Simulation summary

[HSE06] In4GaP3Bi2 (Imm2): computed bandgap energy = 0.00 eV
[optB88-vdW] InRu2Cr (R-3m) (remark: not the ground state): computed bandgap energy = 0.00 eV
[HISS] Li2KSbS4 (I-42m), applied [110]–[001] shear of +1.5%: computed bandgap energy = 3.78 eV
[LDA (VWN)] TlNa3I4 (Cmmm): computed bandgap energy = 2.99 eV
[PBEsol] Zr3NiO (Cmcm), -1% biaxial strain in the (001) plane: computed bandgap energy = 0.00 eV
[HSE06] GaAl5N5P (P3m1): computed bandgap energy = 0.00 eV
[PBEsol] HgCdC4N4Se2S2 (C2): computed bandgap energy = 2.46 eV
[PBEsol] Pd3Te2 (R32): computed bandgap energy = 0.00 eV
[HSE06] Zn2CdS2Se (Imm2): computed bandgap energy = 2.28 eV
[r2SCAN] LaYSbBi (Cm): computed bandgap energy = 0.00 eV
[HSE06] ZnCdMgS3 (Imm2): computed bandgap energy = 3.07 eV
[PBEsol] Ni4CdSc (F-43m): computed bandgap energy = 0.00 eV
[HSE06] Cu2GeSe3 (P31m): computed bandgap energy = 0.00 eV [observed: Cu2GeSe3 (diamond type): band gap 0.8 eV]
[r2SCAN] In5N4P (R3m), uniaxial strain ε = -2.25% along [0001]: computed bandgap energy = 0.00 eV
[HSE06] Al4In3SbAs6 (Cm): computed bandgap energy = 1.10 eV
[PBEsol] Au2AgSn2 (P-3m1): computed bandgap energy = 0.00 eV